MgLaCu2 (P63/mmc): calculated and measured properties

### Lattice constant a
| source | value | notes |
|---|---|---|
| r²SCAN | 4.538 Å | calculated |
| GGA-PBEsol | 4.571 Å | calculated |
| expt. | 4.67 Å | ZrPt2Al type |

### Lattice constant c
| source | value | notes |
|---|---|---|
| GGA-PBEsol | 8.718 Å | calculated |
| r²SCAN | 9.385 Å | calculated |
| expt. | 8.873 Å | ZrPt2Al type |